Task: estimate the DFT (PBE) result for V3Mn [Pm-3n].
Answer: E_form -0.11 eV/atom

Task: estimate the optB86b-vdW result for potassium tetraiodoaurate(III) [P21/c].
Answer: E_form -0.53 eV/atom

Q: What does DFT (PBE) give for LiBaMnO4 [P63]?
A: The E_form is -2.17 eV/atom.

Q: What does DFT (PBE) give for Ca3CSb [Pm-3m]?
A: The E_form is -0.38 eV/atom.

Q: What does DFT (r2SCAN) give for FeNiP [P-62m]?
A: The E_form is -0.42 eV/atom.

Q: What does r²SCAN+U give for Li2FeGaO4 [P2/m]?
A: The E_form is -2.08 eV/atom.

Task: estimate the DFT (r2SCAN) result for Lu2NiGe3 [P6/mmm].
Answer: E_form -0.69 eV/atom

Task: estimate the DFT (r2SCAN) result for SrAg2Si2 [I4/mmm].
Answer: E_form -0.31 eV/atom

Q: What does DFT (r2SCAN) give for Gd2MgTiO6 [P21/c]?
A: The E_form is -3.53 eV/atom.

Q: What does r²SCAN+rVV10 give for CsAc2CuSe6 [C2/m]?
A: The E_form is -1.51 eV/atom.

Task: estimate the DFT (r2SCAN) result for PdBeP [P-62m].
Answer: E_form -0.08 eV/atom

Task: estimate the DFT (PBEsol) result for Ge9As2Te9 [Cm].
Answer: E_form -0.06 eV/atom